Calculated properties

## Ca6BiO8 (Fm-3m)
DFT (r2SCAN) results
L*: 40
a* value: 0.00
CIELAB yellow-blue coordinate b*: -7
C*ab: 7

## La5Sc4Ag4 (I4/m)
DFT (r2SCAN) results
site-projected magnetic moment of Sc: 0.28 μ_B